DFT results

1. HgYCsF₆ (P312, no. 149): HSE06 hybrid DFT calculated smallest direct gap 5.426 eV
2. V₂Hf₃CN₄ (P3m1, no. 156): r2SCAN meta-GGA density of states within about 0.2 eV of the Fermi level 0.329 states/eV per atom, spin polarisation near the Fermi level 4.77 %, largest spin moment on one atom 0.528 μB